DFT results

Within r2SCAN+rVV10//rev-vdW-DF2, the reaction Ni(cyclo[CCHCHCHCH])(Cp)* → Ni(Cp)* + cyclo[CCHCHCHCH]* on Ni/Si-terminated NiSi(111) (remark: the same calculation in rev-vdW-DF2 missed its lab check; the saddle has no imaginary mode on a rigid slab) is found to have an activation barrier relative to the adsorbed reactant of 0.07 eV.
Within transition-state theory on r2SCAN+rVV10, (cyclopentadienyl)tris(dimethylamido)hafnium adsorbed on a full inhibitor layer of 2,2,6,6-tetramethyl-3,5-heptanedione (enol) (bound by Hthd → C11H19O2* + ½ H2; 1.3 per nm²), less one molecule per cell, on W(110) (clean surface) (1.48 nm² periodic slab, gas held at 10 Pa) (remark: not checked against measurements; with estimated vibrations) is found to have a log10 of the equilibrium fractional coverage by the intact molecule at 250 °C, ignoring reactions of 0.0.
an isolated Mn⁰–Hf⁰ atom pair (different orbitals for different spins, lowest state found) was studied in scalar-relativistic r2SCAN, where its number of spin-up minus spin-down electrons with the atoms 1.3 Å apart equals 1, its number of spin-up minus spin-down electrons with the atoms 1.4 Å apart equals 1 and its number of spin-up minus spin-down electrons with the atoms 1.5 Å apart equals 1.
An O atom (bonded to 2 In, 1 Ga and 1 Zn; 3.01 Å from the defect) at interstitial H (charge -1; as a hydroxyl; nearest metals Zn at 2.3 Å, Ga at 2.4 Å, Zn at 2.6 Å, Ga at 2.7 Å and Zn at 2.7 Å) in amorphous InGaZnO4 was studied in HSE06 on r2SCAN geometries (remark: such values missed their lab check; a learned potential made the glass; the structure isn't a minimum in HSE06; it may ionize in a larger cell; metals trap two of the electrons, and in HSE06 such forms are almost never as stable as charge +1; includes a lasting rearrangement of the glass; the sign means little, as η is near 1), where its ¹⁷O quadrupolar coupling constant C_Q equals -1.75 MHz.
carbon substituting for silicon with added hydrogen close to the interface of SiO2 with the (0001) and (000-1) faces of 4H-SiC (Si-face (0001) 4H-SiC under study at interface 1 with SiO2, defect depth 0.8 Å in the 4H-SiC) was studied in DFT (r2SCAN) (remark: one site in one model; includes a wider rearrangement of the stack; the passivant doesn't stay bonded at the defect; not checked against measurements), where its binding energy (positive if bound) relative to interstitial H 7.0 Å into the 4H-SiC (Fermi level at the VBM of 4H-SiC) equals 1.98 eV.
SiH4 on Br/Mo(110) at an Br precoverage of 6.2 atoms/nm² (slab area 1.12 × 10⁻¹⁴ cm² per cell) was studied in optB88-vdW//rev-vdW-DF2 (remark: the same calculation in rev-vdW-DF2 missed its lab check on clean surfaces; an adsorbed state may be short-lived; it may split as it lands), where its adsorption energy, with more negative values meaning stronger binding equals -1.07 eV and its change in E_ads with respect to the pristine surface (positive = less strongly bound) equals 1.19 eV.
Within CCSD(T) with measured sublimation enthalpies, the reaction Rh(Me-amd)(CO)2(g) + 3 O2(g) → Rh(s) + 4 CO2(g) + 2 HCN(g) + 7/2 H2(g) (Me-amd: N,N'-dimethylacetamidinate) is found to have a ΔrH(298 K) of -11.27 eV.
Within r2SCAN on HSE06 geometries, the O–O complex (O_i–O_i) in α-quartz silica (P3221) (charge 0, spin 1, about C1 symmetry, nucleus: O with 2 Si at 1.61 to 1.62 Å, 3.2 Å from the atom with the most spin) (remark: in a test radical the isotropic part was over 25% off the all-electron value) is found to have a ¹⁷O isotropic hyperfine coupling constant of -1.60 MHz and a ¹⁷O dipolar hyperfine coupling T (A∥ = a_iso + 2T) of -1.13 MHz.